Computed values

SrCuF6 in P-1 by r2SCAN → electron density of states mass 8.3 m_e, effective density of conduction states at 300 K 6e+20 per cm³, distance to the next conduction band of its spin 0.54 eV, hole mass 8.6 m_e, hole density of states mass 12 m_e, effective density of valence states at 300 K 1e+21 per cm³
Fr2SnSeS2 in C2/m by r2SCAN+rVV10 → band centre from the valence band top (filled shells, S 3p) -1.51 eV
Ca2Pt4SnSb3 in P-4m2 by r2SCAN → mean Bader charge (Ca) 1.47 e, mean Bader charge (Pt) -1.14 e, mean Bader charge (Sn) 0.60 e, mean Bader charge (Sb) 0.34 e
BaAuSn in Imm2 by r2SCAN → mean interband ε2 from 800 to 2500 nm 18
C20H13ClO2S in P-1 by r2SCAN+rVV10 → electron effective mass 6.00 m_e
La6CuAg5 in Cmmm by r2SCAN → electrons per atom (filled shells, Ag 4d) 9.7, band centre from the Fermi level (filled shells, Ag 4d) -5.09 eV
MgPd2Al in P4/mmm by r2SCAN → mean Bader basin volume (Mg) 5.2 Å³, mean Bader basin volume (Pd) 23.0 Å³, mean Bader basin volume (Al) 8.1 Å³
Mn3ZnCN in P-3m1 by r2SCAN+SOC → magnetic anisotropy constant 0.27 MJ/m³, magnetic anisotropy energy 0.037 meV per magnetic atom
TbIr3B2 in P6/mmm by r2SCAN → elastic constant (C11) 479 GPa, elastic constant (C12) 130 GPa, elastic constant (C13) 207 GPa, elastic constant (C33) 346 GPa, elastic constant (C44) 137 GPa
Mg6RhPt5 in Cmmm by r2SCAN → states at Fermi level with spin-orbit coupling 0.23 per eV per atom, cohesive energy with spin-orbit coupling 4.25 eV/atom
DyIrSi in Pnma by r2SCAN → elastic constant (C44) 110 GPa, elastic constant (C55) 87.5 GPa, elastic constant (C66) 92.9 GPa
Mg3Sb2 in C2/m by r2SCAN+rVV10 → elastic constant (C44) 9.5 GPa, elastic constant (C55) 27.4 GPa, elastic constant (C66) 18.4 GPa, elastic constant (C15) 4.1 GPa, elastic constant (C25) 4.3 GPa, elastic constant (C35) 0.7 GPa
YbRe2 in P63/mmc by r2SCAN → shear modulus 61.7 GPa, Young's modulus 168 GPa, Poisson ratio 0.37, density 16.7 g/cm³, hydrostatic bulk modulus 208 GPa, universal anisotropy index 0.32
OsBr4 in Pbca by r2SCAN+rVV10 → electron effective mass 8.30 m_e
MoOBr3 in P21/c by r2SCAN+U+rVV10 → mean spins with what they induce (Mo) 1 μB
Li4CuAt5 in R3m by r2SCAN+rVV10 → electron density of states mass 0.25 m_e, effective density of conduction states at 300 K 3.1e+18 per cm³, distance to the next conduction band 1.10 eV, hole mass 1.1 m_e, hole density of states mass 2.1 m_e, effective density of valence states at 300 K 7.9e+19 per cm³
CrOsO4 in Cmmm by r2SCAN+U → magnetic moment 0.00 μB/atom
Sr2CeHfO6 in P21/c by r2SCAN → hole mass (at 5° from the normal to the ab plane) 3.4 m_e, hole mass (at 5° from a) 4.9 m_e, hole mass (along b) 5.2 m_e
CsTlNpTe3 in P21/m by r2SCAN+rVV10 → states at Fermi level with spin-orbit coupling 0.45 per eV per atom
Sc4SnGe2 in I-42d by r2SCAN → mean Bader basin volume (Sc) 12.4 Å³, mean Bader basin volume (Sn) 36.1 Å³, mean Bader basin volume (Ge) 32.0 Å³
C12H12CdN12 in P-1 by r2SCAN+rVV10 → bulk modulus 17 GPa
Y3Pt4Al7 in C2/m by r2SCAN → colour CIELAB (L*) 81, colour CIELAB (a*) -1, colour CIELAB (b*) 7, colour CIELAB (C*) 7
Ti4Nb2In3 in C2/m by r2SCAN → states at the Fermi level per eV per atom of its element (Ti 3d) 0.83, states at the Fermi level per eV per atom of its element (Nb 4d) 0.90, states at the Fermi level per eV per atom of its element (In 5s) 0.015, states at the Fermi level per eV per atom of its element (In 5p) 0.16
Sc2Ag4Zn3 in Fmmm by r2SCAN (remark: elastically unstable) → density 7.79 g/cm³